Calculated properties

| compound | space group | system | functional | remark | result |
|---|---|---|---|---|---|
| Ru | P63/mmc | free-standing 0.68 nm thick (11-20) film, 5 atomic layers, with 5 F atoms/nm² adsorbed in an ordered layer on the top face, 300 K, current along [1-100] | PBEsol on rescaled r2SCAN geometries | not checked against measurements; functionals differ widely on its moments | ballistic conductance per width (Fermi level shifted by -0.2 eV) 5.94 G₀/nm; ballistic conductance per width (Fermi level shifted by -0.1 eV) 6.05 G₀/nm; ballistic conductance per width (Fermi level shifted by +0.1 eV) 6.02 G₀/nm; ballistic conductance per width (Fermi level shifted by +0.2 eV) 6.42 G₀/nm |
| first transition state in the aqueous oxidation of the Si-Si bond of SiH(NH2)2-SiH3 (a cluster model of silicon-rich nitride) by peracetic acid | - | 3 further explicit waters, etchant at 1 mol/L, multistep oxidation; at this point: Si-O forms | ωB97M-V/SMD//B3LYP-D4 | - | Si-Si Wiberg bond order (bond to the leaving group) 0.95; intrinsic atomic orbital charge on the central Si 1.05 e; intrinsic atomic orbital charge on the leaving Si 0.37 e; Si-O Wiberg bond order (forming bond) 0.17 |
| shorted FeCAP made of (001)-oriented Pca21 Hf0.5Zr0.5O2 and (100)-oriented, oxygen-terminated RuO2 electrodes | - | 8 cation planes thick, ordered alloy, rutile RuO2 strained to fit the film, abrupt single-domain model, polarization counted from cubic fluorite, with 1/2 O added for each outermost cation at its top interface, at the bottom electrode | PBEsol with a finer k-mesh on r2SCAN+rVV10 geometries | the same calculation in r2SCAN+rVV10 missed its lab check; sensitive to spin; includes any change in the interface's bonding | change in the electron barrier on polarization switching (pointing away from the electrode minus toward it) 1.26 eV |
| amorphous InGaO_x (In/Ga = 1/1) | - | O atom (neighbours In at 2.06 Å (which has 5 O), In at 2.11 Å (5 O), In at 2.14 Å (6 O)), sample 8, generated by quenching, no defect introduced, smeared by 1 eV, energy axis anchored to the peak position measured for ZnO | r2SCAN with half a core hole | not checked against measurements; a learned potential made the glass | peak cross-section of the O K-edge absorption (1st of 2 peaks) 1.13 Mb; peak cross-section of the O K-edge absorption (2nd of 2 peaks) 0.90 Mb |
| bare β-Ga2O3(010) | - | surface Ga atom (bonded to 3 O, and to O of the adsorbate; 0.4 Å below the adsorbate-free surface's top heavy atom) beside intact adsorbed HCOOH, coverage 0.73 per nm² | HSE06 ΔSCF on r2SCAN+rVV10 geometries | its lab check passed, but had no case like this; the surface is metastable, as it has a lower form; at best metastable, as a reacted form is lower; a bond of the surface opens | core-level Ga 2p3/2 binding-energy shift (relative to the substrate's own line) 0.25 eV |
| amorphous InGaO_x (In/Ga = 1/2) | - | Ga atom (bonded to 4 O; 3.29 Å from the defect) at an O vacancy (charge 0; the missing O was bonded to 2 In and 2 Ga; nearest metals In at 1.8 Å, Ga at 2.1 Å, Ga at 2.1 Å, In at 2.6 Å and Ga at 3.3 Å) | r²SCAN | not checked against measurements; a learned potential made the glass; with the core hole its sign may differ | initial-state Ga 1s binding-energy shift (relative to its element's mean in the defect-free film) 0.00 eV; initial-state Ga 1s binding-energy shift (relative to the same atom without the defect) 0.21 eV |
| short-circuited Mo(110)/HfO2(001)/Mo(110) capacitor with a polar Pca2_1 film | - | 8 cation planes thick, bcc Mo strained to fit the film, abrupt single-domain model, polarization counted from cubic fluorite, with 1/2 H added for each outermost cation at its top interface | TASK on r2SCAN+rVV10 geometries | not checked against measurements; such voltages were far off in lab checks, mostly with the wrong sign | built-in voltage (top electron barrier minus bottom, at zero displacement field) -0.11 V |
| amorphous GaZnO_x (Ga/Zn = 1/1) | - | Ga atom (with a share of the trapped electrons; neighbours O at 1.86, 1.87 and 1.89 Å; nearest metal Ga at 2.58 Å; 2.88 Å from the defect) at interstitial H (charge -1; as a hydroxyl; nearest metals Zn at 2.6 Å, Ga at 2.6 Å, Zn at 2.7 Å, Zn at 2.8 Å and Ga at 2.9 Å) | r²SCAN | such values missed their lab check; a learned potential made the glass; metals trap two of the electrons; the sign means little, as η is near 1 | quadrupole coupling C_Q of ⁷¹Ga 10.1 MHz; field-gradient asymmetry η 0.83 |
| VSi2 | P6_222 | boron in an interstitial position (B(i)), in 1 bar B2H6 + 1 bar H2, provided no compound precipitates | r2SCAN+rVV10 on rescaled r2SCAN geometries | not checked against measurements; beyond the dilute limit, so only a formal value | log10 of the solubility in B atoms per host atom (800 °C) -0.9 |
| amorphous-phase Ta3N5 | - | one He atom, most favorable site in one cell, center to nearest glass atom 2.39 Å before insertion, shortest contact after insertion 2.46 Å for He–N, no thermal motion | r2SCAN+rVV10 | a learned potential made the glass; bonds of the glass change; counted from a lower form of the glass | harmonic wavenumber of the guest with the glass held still (highest mode) 390 cm-1; harmonic wavenumber of the guest with the glass held still (2nd highest mode) 330 cm-1; harmonic wavenumber of the guest with the glass held still (3rd highest mode) 240 cm-1 |
| Q³ α-cristobalite SiO2(101) surface (4.9 SiOH nm⁻²) | - | band of the rock of CH3 bonded to Hf (the lower in wavenumber of 2 such; one mode per cell) at the reacting site after the step O-H* + HfCp2Me2 → O-Hf(C5H5)2Me* + CH4, cell area 1.6 nm² | PBEsol | such values missed their lab check in r2SCAN+rVV10; the product may have lower forms; less sure, as it couples to atoms that were held | harmonic wavenumber 573 cm-1 |
| bare rutile SnO2(110) | - | ordered monolayer of the carboxylic acid C8H8O2 (R-COOH → RCOO* + H*, R = benzyl, H* on a surface anion) | BEEF-vdW on rev-vdW-DF2 geometries | not checked against measurements; sensitive to the slab's thickness; a small difference, which magnifies errors; at one density or more, not every molecule is bonded to the surface; at one density or more, protons moved, so the layer isn't quite the equation's product | reaction energy per added molecule (on going from 3.11 to 4.66 per nm², negative if favourable) -0.2 eV |
| monoclinic-phase ZrO2(-111) after fluorination, 18.0 F·nm⁻² | - | etch step HBr(g) → Br (on 1 Zr) + H (on 1 O), with the surface's Zr-F and Zr-F formed, and O-Zr and Zr-F parted (HBr splitting its H-Br bond, starting over Zr and O), 1.33 nm² surface cell | r2SCAN+rVV10 | the saddle covers only a later part of the step; the surface is metastable, as it has a lower form; charges from the smooth valence density | total Bader charge of the atoms that came from the gas (at the transition state) 0.05 e |
| reaction H2* + Cl* → HCl* + H* on Si-terminated tetragonal MoSi2(112) precovered with 8.1 Cl per nm² | - | surface cell area 1.24 nm² | rev-vdW-DF2 | not checked against measurements; the surface itself rearranges; the layer rearranges into a lower form than its reference; the layer has a lower arrangement that the search missed; may include a further rebuilding of the surface | reaction energy (each species adsorbed separately) -0.05 eV |
| hydroxylated wurtzite ZnO(0001) (5.6 bridging OH/nm²) | - | surface O atom (bonded to H and Zn, and to Si of the adsorbate; donating an H bond to O; 0.6 Å above the adsorbate-free surface's top heavy atom) beside intact adsorbed Si2H6, 0.92 nm⁻² coverage | r2SCAN on r2SCAN+rVV10 geometries | the slab has an unscreened polarization field; at best metastable, as a reacted form is lower; a bond of the surface opens | Bader charge of O (ground state) -1.49 e; Bader charge of O (with the core hole, counting its charge) -0.90 e |
| Mo | Im-3m | (100) cleavage through a layer of interstitial F, F areal density 2.52 nm⁻², i.e. 1 per 4 in-plane primitive cells, uncharged cell, interlayer spacing 1.58 Å at the cut | RPBE on rescaled r2SCAN geometries | not checked against measurements; may be of another magnetic state | change in the relaxed work of separation per F atom (its segregation energy from the crystal to the new surface, negative if it embrittles) -6.07 eV; relative change in the relaxed work of separation (from the pure crystal's) -40.5 %; relaxed work of separation (both faces together) 3.54 J/m² |
| gaseous InHF2 | - | name: difluorohydridoindium | binary-encounter-Bethe (BEB) theory on G0W0 levels//ωB97X-D3(BJ) | this method missed its lab check | peak total electron-impact ionization cross section 6.85 Å² |
| Hf(HI)(NH)I2* → Hf(NH)I2* + HI* on Hf/N-terminated HfN(100) | - | - | harmonic transition-state theory on optB88-vdW//rev-vdW-DF2 | the same calculation in rev-vdW-DF2 missed its lab check on barriers; freeing the products takes more than this barrier; a reactant or product has no intact minimum | log10 of the forward rate constant in s⁻¹ (200 °C) 10.7; log10 of the forward rate constant in s⁻¹ (300 °C) 11.0; log10 of the forward rate constant in s⁻¹ (400 °C) 11.3 |
| rhombohedral YOF | R-3m | substitutional beryllium on the yttrium site (Be(Y)) | HSE06 | - | distance from the Be atom to its nearest neighbour, O (charge +3) 1.58 Å; displacement of the Be atom from the lattice site (charge +3) 1.09 Å; distance from the Be atom to its nearest neighbour, O (charge +2) 1.56 Å; displacement of the Be atom from the lattice site (charge +2) 1.08 Å; distance from the Be atom to its nearest neighbour, O (charge +1) 1.59 Å; displacement of the Be atom from the lattice site (charge +1) 0.80 Å |
| GaAs(110) surface with each top-layer Ga capped by one OH and each top-layer As by one H | - | band of the symmetric Mo-O stretch of O bonded to Mo (one mode per cell) at the reacting site after the step O-H* + MoO2Cl2 → O-MoO2Cl* + HCl, cell area 1.4 nm² | rev-vdW-DF2 | the product may have lower forms | mean length of the stretching bonds 1.716 Å |
| amorphous In-Ga-Zn oxide (In:Ga:Zn = 1:1:2) | - | O atom (of those within 4 Å) whose 1s level changes most at an O vacancy (charge 0) | r2SCAN with half a core hole | such values missed their lab check; a learned potential made the glass; some sites may ionize in a larger cell; some sites aren't minima in HSE06; some sites include a lasting rearrangement of the glass | shift of the onset of the O K-edge absorption (relative to the same atom without the defect, mean over 32 sites) -0.22 eV; shift of the onset of the O K-edge absorption (relative to the same atom without the defect, lowest of 32 sites) -0.91 eV; shift of the onset of the O K-edge absorption (relative to the same atom without the defect, highest of 32 sites) 0.67 eV; scatter (1σ) of the shift of the onset of the O K-edge absorption (over 32 sites) 0.40 eV; shift of the onset of the O K-edge absorption (relative to the same atom without the defect, mean over the 4 sites where it's bonded to 2 Ga and 1 Zn) -0.25 eV; shift of the onset of the O K-edge absorption (relative to the same atom without the defect, mean over the 3 sites where it's bonded to 1 Ga and 3 Zn) -0.23 eV |
| B–O bond cleavage in B(OH)2-OSi(OH)3 (a borosilicate glass cluster model) by HF in aqueous solution | - | 6 additional explicit water molecules, 1 M etchant, associative mechanism | LC-ωPBE-D3(BJ)/SMD//B3LYP-D4 | this method missed its lab check | Gibbs energy of the reactant complex relative to the separated reactants (25 °C) 12.3 kJ/mol; Gibbs energy of the first transition state relative to the separated reactants (B-F forms and H transfer, 25 °C) 48.9 kJ/mol; Gibbs energy of the first intermediate relative to the separated reactants (adduct, 25 °C) 16.0 kJ/mol; Gibbs energy of the second transition state relative to the separated reactants (H transfer, 25 °C) 31.2 kJ/mol; Gibbs energy of the second intermediate relative to the separated reactants (adduct, 25 °C) 31.1 kJ/mol; Gibbs energy of the third transition state relative to the separated reactants (B-O breaks, 25 °C) 43.1 kJ/mol |
| 4H-SiC (P63mc) with Mg on 1.56% of the Si sites (7.6×10²⁰ cm⁻³) | - | periodic array of neutral dopants, site beside 4 C (quasi-cubic), at the undoped r2SCAN lattice, site symmetry 3m, no spin-orbit coupling | HSE06 on r2SCAN geometries | not checked against measurements; another form is close in energy, and other methods may prefer it | shift of the valence band edge on doping (aligned at the host's cores) -0.030 eV; spectral weight kept by the valence band edge 82 %; share of the valence band edge on Mg 0.5 %; spin splitting of the valence band edge (minority minus majority) -0.101 eV; shift of the conduction band edge on doping (aligned at the host's cores) 0.034 eV; spectral weight kept by the conduction band edge 99 % |
| fluorinated α-Al2O3(0001) with 15.3 bridging F per nm² | - | recoil ejection of Al from the surface, Al sitting 2.89 Å below the top atom, 6-fold coordinated to substrate O, kicked straight out along the normal, lateral cell area 1.37 nm², 0 K | r2SCAN+rVV10 on r2SCAN geometries | not checked against measurements | frozen-atom removal energy (to take neutral Al far away with every atom frozen) 18.18 eV |